DFT results

TiPtS4 in P-3m1, neutral Ti-on-S antisite (next to 3 Ti), 24-atom cell | PBE+D3(BJ) | near-Fermi-level density of states (DOS, window half-width ≈ 0.4 eV) 0.565 states/eV per atom
Al8Cu2RuCo in I4/mmm | LDA (VWN) | calculated band gap Eg 0.00 eV
iron chromium sulfide in I4_1/amd, Co on the Cr site (Co_Cr), 1 in 8 | PBEsol | near-Fermi-level density of states (DOS, window half-width ≈ 0.4 eV) 0.565 states/eV per atom | spin polarization near EF 66.14 % | total spin magnetic moment of the cell 5.394 μB | maximum atom-resolved spin moment 2.628 μB
Al3PSb2 in I-4m2, Se substituting for P, 1 in 5 | SCAN (remark: doubtful) | total spin magnetic moment of the cell 0.317 μB | maximum atom-resolved spin moment 0.011 μB
GaInS3 in R3c, (11-20) surface plane, 12.7 Å film | HSE06@PBE (remark: doubtful: the cells may differ in a second way, such as a distortion that only some of them made, so their differences needn't come from the stated change) | electron affinity χ 4.89 eV
ZrHf2Se6 in P-3m1, Bi on the Zr site (Bi_Zr), 1 in 4 | PBE (remark: doubtful) | total spin magnetic moment of the cell 0.000 μB | maximum atom-resolved spin moment 0.000 μB
ordered W0.5Mo0.5Si2 in Cmme, (1 1 0) surface plane, 5.9 Å film | PBEsol | work function Φ 4.89 eV
Al2WHf3C2 in P3m1 | PET-OMat-S (machine-learned potential) | GH 105.2 GPa | modulus of elasticity (Hill average) 256.6 GPa | elastic stiffness constant C11 284.4 GPa | elastic stiffness constant C12 79.76 GPa | elastic stiffness constant C13 90.96 GPa | elastic stiffness constant C33 279.6 GPa
CoIrGeSi, slab model of the (100) surface, about 14 Å thick (on the ordered crystal's own axes), with Pd for the outermost Ge | r²SCAN (remark: doubtful) | work function Φ 4.62 eV
GaAl2N3 in Cmc21, neutral N vacancy (next to 4 Al), 24-atom cell, from the pure elements | PBE+D3(BJ) (remark: doubtful: it includes the strain energy of another functional's geometry) | defect formation energy 6.02 eV
Al5GaAs6 in P3m1, In on the Ga site (In_Ga), 1 in 4 | PET-OMat-S (machine-learned potential) | substitutional energy 0.36 eV
BiSbSeTe2 in R3m, two-dimensional structure, 2 layers | PBE+D3(BJ) | mean nearest-neighbour distance 3.011 Å | geometric thickness (center to center of the outermost atoms) 17.05 Å | average interlayer spacing 9.887 Å
AlGa4InN6 in P3m1, neutral N-site vacancy (V_N) (site 5 of 6), 36-atom cell | LDA (remark: doubtful) | total spin magnetic moment of the cell 0.001 μB | maximum atom-resolved spin moment 0.000 μB
Al2NP in P3m1, (11-20) surface plane, 3.5 Å film | PBEsol | calculated smallest valence-to-conduction band gap at the same k-point 2.662 eV
AuNi2Ir in Pmmm | PBE (remark: doubtful) | magnetic moment 0.23 μB per atom
dibarium silicide in Fm-3m, (1 1 1) surface plane, 4.6 Å film | HSE06 | calculated band gap Eg 0.45 eV